Q: What does r2SCAN with hybrid band edges give for the a-Ge2Sc2O7/4H-SiC heterojunction (remark: a learned potential made the glass)?
A: The hole barrier is 2.563 eV.

Task: estimate the r2SCAN+rVV10 result for Pm-3m Ti3AlN(110) on Im-3m Nb(110).
Answer: work of separation 4.38 J/m², shortest distance across 2.58 Å and contact potential -0.59 eV

Q: What does r2SCAN+rVV10 give for Fd-3m Si(100) on P63/mmc MoS2(0001)?
A: The work of separation is 0.63 J/m², the shortest distance across is 2.34 Å and the interface dipole is -0.20 eV.

Task: estimate the r2SCAN+rVV10 result for a SrV2O6(001)/AlAs(110) junction.
Answer: work of separation 0.64 J/m², shortest distance across 1.80 Å and interface dipole -1.26 eV

Q: What does r2SCAN+rVV10 with HSE06 band edges give for the Mo3B2(110)/BaCu2Se2(001) interface (remark: this method failed a lab check: a barrier's change between two metals on one substrate)?
A: The electron barrier is 0.80 eV and the hole barrier is 0.89 eV.

Task: estimate the r2SCAN with HSE06 band edges result for a film of TiC on Ga2AsSb(001) (remark: this method failed a lab check: a barrier's change between two contacts on one III–V crystal; this method failed a lab check: a barrier's change between two nitrides or other such compounds on Si or Ge).
Answer: electron barrier 0.09 eV and hole barrier 0.32 eV

Q: What does r2SCAN+rVV10 give for a La4Ti3O12(10-14)/Ta3N5(110) junction?
A: The work of separation is 1.68 J/m², the shortest distance across is 2.01 Å and the interface dipole is -1.56 eV.

Q: What does r2SCAN+rVV10 give for a Ba3SnO(110)/MgSc2S4(110) junction (remark: this method failed a lab check: work of separation)?
A: The work of separation is 1.18 J/m².

Task: estimate the r2SCAN+rVV10 result for a GeSb2Te4(0001)/V2O5(001) junction.
Answer: work of separation 0.42 J/m², shortest distance across 2.94 Å and interface dipole -2.82 eV

Q: What does dielectric-dependent PBE0 give for amorphous Hf0.9Al0.1O1.19N0.51 on monolayer MoS2 (remark: a learned potential made the glass; this method failed its lab check)?
A: The computed insulator gap is 4.380 eV.

Task: estimate the r2SCAN+rVV10 with HSE06 band edges result for the K(110)/LaLuO3(001) interface (remark: this method failed a lab check: a barrier's change between two metals on one substrate).
Answer: electron barrier 2.65 eV and hole barrier 3.91 eV

Q: What does DFT-r2SCAN give for C54-TiSi2(111)//Si(001) interface, W on Ti site (1.12×10¹⁴ per cm²) (remark: an idealized interface; this method failed its lab check)?
A: The electron barrier is 0.32 eV and the hole barrier is 0.46 eV.

Q: What does r2SCAN+rVV10 give for a MoTeSe/HfSe2 van der Waals heterostructure?
A: The binding energy is 15.48 meV/Å², the spacing is 3.481 Å and the interface dipole is -0.023 eV.

Task: estimate the r2SCAN+rVV10 with dielectric-dependent hybrid r2SCAN band edges result for the ZnSnP2(100)/GaAs(100) interface, fit 2 (remark: not checked against measurements).
Answer: valence offset (film less substrate) -0.28 eV and conduction offset (film less substrate) 0.15 eV
Experimentally, the interface of GaAs with ZnSnP2 has a valence band offset of 0.13 eV (GaAs's edge is the higher, staggered gaps) and a conduction band offset of 0.03 eV (in size, staggered gaps).

Task: estimate the r2SCAN+rVV10 result for Si-terminated W5Si3(110) covered by RuAl(110).
Answer: spacing 1.75 Å

Q: What does DFT-r2SCAN give for a film of YGa on ZnSe(110)?
A: The interface energy is -1.57 J/m².

Task: estimate the DFT-r2SCAN result for a film of HfSi2 on InGaAs2(110).
Answer: interface energy -0.01 J/m²

Q: What does r2SCAN with HSE06 band edges give for a film of VIr on F-terminated diamond(110) (remark: this method failed its lab check)?
A: The electron barrier is 0.91 eV and the hole barrier is 4.39 eV.

Q: What does r2SCAN+rVV10 give for an AgScO2(11-20)/t-ZrO2(101) junction?
A: The work of separation is 1.34 J/m², the shortest distance across is 2.00 Å and the interface dipole is -1.30 eV.

Q: What does DFT-HSE06 give for Zr dopant on the interfacial Co site of the CoSi2(001)/Si(001) contact, sevenfold interface structure (1.69×10¹⁴ per cm²) (remark: another sort of site lies lower; a lone dopant may differ; an idealized interface; the same calculation in r2SCAN failed its lab check)?
A: The shift of the electron barrier (doped less clean) is -0.33 eV.

Q: What does r2SCAN+rVV10 with HSE06 band edges give for K-terminated KMgF3(001) covered by Cr(110)?
A: The electron barrier is 4.09 eV.

Task: estimate the r2SCAN+rVV10 result for a SbI3(10-11)/YTaO4(010) junction.
Answer: work of separation 0.27 J/m², shortest distance across 2.90 Å and interface dipole -0.34 eV

Task: estimate the DFT-r2SCAN result for GdSi2 on Si(110).
Answer: interface energy 0.78 J/m²

Task: estimate the r2SCAN+rVV10 with HSE06 band edges result for Pm-3m LaMg(110) on R-3c LaAlO3(10-14) (remark: this method failed a lab check: a barrier's change between two metals on one substrate).
Answer: electron barrier 0.80 eV and hole barrier 4.44 eV